Calculated properties

* hydrogenation of the surface acac ligand to Hacac* by NH₃*, leaving NH₂*, on Rh(100), Hacac: acetylacetone (enol), acac: acetylacetonate: r²SCAN+rVV10//rev-vdW-DF2 (remark: the same calculation in rev-vdW-DF2 missed its lab check) energy barrier measured from the isolated adsorbed reactants 0.73 eV
* step NH₂* + O* → NH* + OH* on the η2-CuAl(001) surface terminated by Al/Cu (setting b < c < a): r²SCAN+rVV10//rev-vdW-DF2 (remark: the same calculation in rev-vdW-DF2 missed its lab check) energy barrier measured from the isolated adsorbed reactants 1.00 eV
* the reaction N2H4* + I* → NH2NH* + HI* on Mo/N-terminated β-Mo2N(001): r²SCAN+rVV10//rev-vdW-DF2 (remark: the same calculation in rev-vdW-DF2 missed its lab check) energy barrier measured from the isolated adsorbed reactants 2.17 eV
* reaction of adsorbed cyclo[CCH(O)CH₂CH₂CHCHCH₂CH₂] with adsorbed O to adsorbed cyclo[CCH(O)CH₂CH₂CCHCH₂CH₂] and OH on Ir(100): RPBE//rev-vdW-DF2 energy barrier measured from the isolated adsorbed reactants 1.31 eV
* reaction Ru(C2H5)Cp(CO)2* + O* → Ru(C2H5)(CO)2* + cyclo[CH(O)CHCHCHCH]* on Ru(10-15) precovered with 5.9 O per nm², slab area 1.69 × 10⁻¹⁴ cm² per cell: r²SCAN+rVV10//rev-vdW-DF2 (remark: the same calculation in rev-vdW-DF2 missed its lab check on clean surfaces' barriers; the layer rearranges into a higher form than its reference, and a lower one may exist; the barrier may be far too high, as the path may not begin at the reactant's lowest pose; the search may have missed a lower arrangement of the layer; a lower path, on which other bonds change too, may exist; the barrier may be too low, as DFT didn't follow the whole path; a lower path may have been missed; DFT didn't follow the whole path) energy barrier measured from the isolated adsorbed reactants 2.69 eV
* the reaction H2O* + O* → 2 OH* on Si-terminated TaSi2(10-12) precovered with 11.8 O per nm², 1.53 nm² cell: RPBE//rev-vdW-DF2 (remark: the surface itself rearranges; the layer rearranges into a lower form than its reference; the layer has a lower arrangement that the search missed; the barrier may be too low, as DFT didn't follow the whole path) energy barrier measured from the isolated adsorbed reactants 0.75 eV, reverse barrier height, E_b,rev, from products at infinite separation on the surface 2.40 eV
* the reaction Zr(CH3)2Cp2* + H* → Zr(CH3)Cp2* + CH4* on Si-terminated ZrSi2(021) (axes c < a < b): rev-vdW-DF2 (remark: this method missed its lab check) energy barrier measured from the isolated adsorbed reactants 1.27 eV
* reaction Sc(MeCp)2* + H* → Sc(MeCp)* + MeCpH* on Sc/Si-terminated ScSi(010) (axes c < a < b), MeCpH: 1-methylcyclopentadiene: RPBE//rev-vdW-DF2 (remark: the saddle is only one stage's, and another may be higher; DFT didn't follow the whole path) energy barrier measured from the isolated adsorbed reactants 2.30 eV
* reaction AlH₃Br* + ZrBr₃* → ZrHBr₃* + AlH₂Br* on D0₂₃-structured ZrAl₃(110) with Al termination: r²SCAN+rVV10//rev-vdW-DF2 (remark: the same calculation in rev-vdW-DF2 missed its lab check) energy barrier measured from the isolated adsorbed reactants 0.09 eV
* reaction CoCl2* + Si* → CoCl* + SiCl* on Co/Si-terminated CoSi(100) precovered with 13.7 Si per nm², slab area 1.17 × 10⁻¹⁴ cm² per cell: rev-vdW-DF2 (remark: this method missed its lab check on clean surfaces' barriers; it may split as it lands; the surface itself rearranges; the barrier may be too high, as the path starts above the reactants' lowest state; a lower path, on which other bonds change too, may exist; the path may rise further; the barrier may be too low, as DFT didn't follow the whole path; only an estimate, as no saddle converged) energy barrier measured from the isolated adsorbed reactants 1.23 eV
* reaction HfNF₃* + H* → HfNF₂* + HF* on the Hf/N-terminated HfN(100) surface: optB88-vdW//rev-vdW-DF2 (remark: the same calculation in rev-vdW-DF2 missed its lab check; a much lower path may exist; the saddle is mainly another motion than the bond's breaking; a reactant or product has no intact minimum) energy barrier measured from the isolated adsorbed reactants 3.47 eV
* reaction Ti(CH3)Cl3* + Si* → Ti(CH3)Cl2* + SiCl* on Si-terminated C54-TiSi2(111) precovered with 8.8 Si per nm², slab area 1.36 × 10⁻¹⁴ cm² per cell: optB88-vdW//rev-vdW-DF2 (remark: the same calculation in rev-vdW-DF2 missed its lab check on clean surfaces' barriers; the barrier may be too low, as DFT didn't follow the whole path; DFT didn't follow the whole path) energy barrier measured from the isolated adsorbed reactants 0.37 eV
* H₂O* + I* → HI* + OH* step on the (101) facet of θ-phase CuAl₂ with Al/Cu termination: optB88-vdW//rev-vdW-DF2 (remark: the same calculation in rev-vdW-DF2 missed its lab check) energy barrier measured from the isolated adsorbed reactants 0.75 eV
* reaction AlI₂* + NiCl₂* → AlClI₂* + NiCl* on the Al-terminated NiAl(100) surface: rev-vdW-DF2 (remark: this method missed its lab check; an adsorbate has partly split) energy barrier measured from the isolated adsorbed reactants 0.41 eV
* MoO₂Cl₂* + Al* → MoO₂Cl* + AlCl* on Mo(110) (14.3 Al/nm² precoverage), slab area 1.12 × 10⁻¹⁴ cm² per cell: r²SCAN+rVV10//rev-vdW-DF2 (remark: the same calculation in rev-vdW-DF2 missed its lab check on clean surfaces' barriers; it may split as it lands; the barrier may be too low, as DFT didn't follow the whole path) energy barrier measured from the isolated adsorbed reactants 1.21 eV
* the reaction Mo(Cp)* + H* → Mo* + CpH* on Si-terminated Mo5Si3(110): r²SCAN+rVV10//rev-vdW-DF2 (remark: the same calculation in rev-vdW-DF2 missed its lab check) energy barrier measured from the isolated adsorbed reactants 3.92 eV